{"compound": "Hf6PdSn", "space_group": "P3", "method": "HSE06", "enthalpy of formation [eV/atom]": -0.27}
{"compound": "TiTaSe4", "space_group": "C2/m", "method": "MS-PBEl", "remark": "doubtful: it includes the strain energy of another functional's geometry", "enthalpy of formation [eV/atom]": -0.92}
{"compound": "BAlPSb", "space_group": "P-4m2", "method": "PET-OMAD-S (machine-learned potential)", "enthalpy of formation [eV/atom]": 0.06}
{"compound": "RbAlS2", "space_group": "Ama2", "method": "r2SCAN", "enthalpy of formation [eV/atom]": -1.51}
{"compound": "Pb3Hg4STe6", "space_group": "R3m", "method": "r2SCAN", "enthalpy of formation [eV/atom]": -0.23}
{"compound": "Cr4AlGa", "space_group": "P4/nmm", "method": "PBEsol", "enthalpy of formation [eV/atom]": -0.09}
{"compound": "Ba3Bi2S7", "space_group": "I4/mmm", "method": "MACE-MPA-0 (machine-learned potential)", "enthalpy of formation [eV/atom]": -1.07}
{"compound": "YMnFeSi2", "space_group": "C2", "method": "PET-OMat-S (machine-learned potential)", "enthalpy of formation [eV/atom]": -0.66}
{"compound": "CuCdHgGaSe4", "space_group": "I-4", "method": "optB88-vdW", "remark": "doubtful: it includes the strain energy of another functional's geometry", "enthalpy of formation [eV/atom]": -0.43}
{"compound": "RhAl2", "space_group": "Fm-3m", "method": "RPA@r2SCAN", "enthalpy of formation [eV/atom]": -0.66}
{"compound": "V4GaB", "space_group": "P4/mcc", "method": "rSCAN", "remark": "doubtful: it includes the strain energy of another functional's geometry", "enthalpy of formation [eV/atom]": -0.38}
{"compound": "TaPt6Pb", "space_group": "Cmmm", "system": "atomic ordering with Cmmm symmetry", "method": "r2SCAN", "enthalpy of formation [eV/atom]": -0.37}
{"compound": "Ni4FeGa5", "space_group": "P4/mmm", "method": "r2SCAN", "enthalpy of formation [eV/atom]": -0.28}
{"compound": "V8Ir", "space_group": "I4/mmm", "method": "MS0", "remark": "doubtful: it includes the strain energy of another functional's geometry", "enthalpy of formation [eV/atom]": -0.27}
{"compound": "BaVH6", "space_group": "R-3", "method": "GAM", "remark": "doubtful", "enthalpy of formation [eV/atom]": 0.26}
{"compound": "Th2NAsO", "space_group": "P1", "method": "PBEsol", "enthalpy of formation [eV/atom]": -2.32}